DFT results

formula; space group; theory; remark; energy of formation [eV/atom]; measured
orthorhombic CdZnSnO₄ (cadmium zinc tin oxide); Pmc2₁, #26; PBE+D3; doubtful: it includes the strain energy of another functional's geometry; -1.42; -
monoclinic Mo₄SSe₃Te₄; Pm, #6; revTPSS; doubtful: it includes the strain energy of another functional's geometry; -0.49; -
rhombohedral ordered Sc₀.₅Al₀.₅N; R-3m, #166; SevenNet-0 (machine-learned potential); -; -1.54; -
spinel Ge₃N₄; -; DFT (PBE); -; 0.07; Ge3N4 (phase not stated): formation enthalpy -63 kJ/mol
monoclinic Pb₃ZrTi₂O₉ (lead zirconium titanium oxide); Pm, #6; DFT (PBE); doubtful: it includes the strain energy of another functional's geometry; -2.32; -
monoclinic PtMoTe₄ (platinum molybdenum telluride); P2/m, #10; optB88-vdW; -; -0.08; -
HfSn2TiO8; C2/m; WC; doubtful: it includes the strain energy of another functional's geometry; -2.51; -
orthorhombic Ga₂Al₂SbPAs₂; Ama2, #40; PET-OMat-S (machine-learned potential); -; -0.34; -
tetragonal Rb₂SiBrI₅; I4mm, #107; DFT (PBEsol); -; -1.05; -
MgHgSe2; R3m; DFT (r2SCAN); doubtful: it includes the strain energy of another functional's geometry; -0.86; -
cubic Cs₂TlBiBr₆ (cesium thallium bismuth bromide); Fm-3m, #225; SevenNet-l3i5 (machine-learned potential); -; -1.32; -
cubic ordered Mg₀.₅Cd₀.₅Ag; Fm-3m, #225; PET-OMAD-S (machine-learned potential); -; -0.19; -